Relaxed structures from a DFT study of a free-standing 2.95 nm thick (10-11) film of Re (P63/mmc); 28 atomic layers, both faces Re-terminated and cut 0.35 Å above the next layer

They can include metastable forms, forms that only their symmetry keeps from distorting, and reference structures, such as a clean host or a free molecule. Many lattices were held, and may come from another functional.

A film (28 Re atoms), relaxed in PBEsol:
28
Lattice="2.7583 0 0 1.3791 5.0611 0 0 0 42.7" pbc="T T F"
Re 1.379 4.843 7.652
Re 1.379 2.093 7.972
Re 2.758 3.639 9.668
Re 2.758 0.894 9.969
Re 1.379 2.537 11.755
Re 2.758 4.874 12.106
Re 2.758 1.388 13.853
Re 1.379 3.72 14.184
Re 1.379 0.263 15.94
Re 2.758 2.6 16.294
Re 1.379 4.194 18.033
Re 1.379 1.467 18.382
Re 2.758 3.069 20.128
Re 2.758 0.344 20.481
Re 1.379 1.935 22.219
Re 2.758 4.271 22.572
Re 2.758 0.812 24.318
Re 1.379 3.146 24.667
Re 2.758 4.741 26.406
Re 2.758 2.017 26.76
Re 1.379 3.62 28.516
Re 1.379 0.891 28.847
Re 2.758 2.466 30.594
Re 1.379 4.804 30.945
Re 1.379 1.386 32.731
Re 2.758 3.701 33.032
Re 2.758 0.186 34.728
Re 1.379 2.497 35.048

A film (28 Re atoms), relaxed in r2SCAN:
28
Lattice="2.7583 0 0 1.3791 5.0611 0 0 0 42.7" pbc="T T F"
Re 1.379 4.823 7.563
Re 1.379 2.119 7.882
Re 2.758 3.634 9.606
Re 2.758 0.885 9.887
Re 1.379 2.531 11.701
Re 2.758 4.876 12.043
Re 2.758 1.386 13.811
Re 1.379 3.712 14.133
Re 1.379 0.265 15.912
Re 2.758 2.596 16.258
Re 1.379 4.196 18.019
Re 1.379 1.46 18.357
Re 2.758 3.073 20.127
Re 2.758 0.34 20.469
Re 1.379 1.94 22.231
Re 2.758 4.268 22.573
Re 2.758 0.819 24.343
Re 1.379 3.145 24.681
Re 2.758 4.744 26.442
Re 2.758 2.015 26.788
Re 1.379 3.628 28.567
Re 1.379 0.893 28.889
Re 2.758 2.465 30.657
Re 1.379 4.81 30.999
Re 1.379 1.394 32.813
Re 2.758 3.707 33.094
Re 2.758 0.161 34.818
Re 1.379 2.518 35.137
